Computed values

monoclinic Mo₂Ti (space group P2₁/m, monoclinic), (010) facet, 11.0 Å thick film by DFT-PBEsol → density of states N(E) averaged over approximately EF ± 0.2 eV 1.015 states/eV per atom